DFT results

We ran DFT (r2SCAN) on RbAgO (I4/mmm, No. 139) (biaxial ε∥ = -1.5%, (100) plane) and found that its CBM effective mass is 0.55 m_0. When an isolated sheet of zirconium molybdate (ZrMo2O8) (+3.2% in-plane uniaxial strain perpendicular to the shortest lattice vector) is calculated with DFT (r2SCAN), the CBM effective mass is 0.65 m_0. When LaYAl2O6 (Imm2) is calculated with DFT (r2SCAN), the CBM effective mass is 0.78 m_0. We ran DFT-PBE on SrSnS2 (P2_1/c, No. 14) (lattice parameters set to BaSnS2 values) and found that its CBM effective mass is 0.29 m_0. We ran DFT-PBE on LaYSc2O6 (P4/mmm, No. 123) and found that its CBM effective mass is 0.64 m_0. We ran LDA+U on ordered Ba0.5Sr0.5TiO3 (Pm, No. 6) (uniaxial [100] strain of +3%, laterally clamped) and found that its CBM effective mass is 0.87 m_0. When Mg2PbSe2S (Cmc2_1, No. 36) is calculated with DFT-PBEsol, the CBM effective mass is 0.78 m_0. When Pb2ZrTiO6 (Pmm2) is calculated with PBEsol+U, the CBM effective mass is 0.33 m_0. When BaTiO3 (I4/m) is calculated with DFT (r2SCAN), the CBM effective mass is 3.80 m_0. When BaTiO3 (phase not stated) is measured, the electron mass is 10 m_e (smallest effective mass, slightly oxygen-deficient). When InAlO3 (R32, No. 155) is calculated with DFT (r2SCAN), the CBM effective mass is 0.29 m_0. When ordered PbHf0.5Ti0.5S3 (Amm2, No. 38) is calculated with rSCAN, the CBM effective mass is 0.50 m_0. We ran SCAN on SrPbZrTiO6 (Pmm2) (+3% uniaxial strain along [001], other dimensions held) (remark: doubtful) and found that its CBM effective mass is 0.95 m_0. When LiSbS3 (R3c, No. 161) is calculated with DFT-PBEsol, the CBM effective mass is 0.53 m_0. When Ba3Ti2O7 (Fmm2) (+2% biaxial strain in the (001) plane, other dimensions held) is calculated with DFT-PBE, the CBM effective mass is 1.15 m_0. We ran DFT-PBEsol on ordered PbS0.25Se0.5Te0.25 (C2/m, No. 12) (remark: doubtful) and found that its CBM effective mass is 0.11 m_0. When ordered Cd0.5Zn0.5Se0.25S0.25Te0.5 (P3m1, No. 156) is calculated with optB88-vdW+U, the CBM effective mass is 0.09 m_0.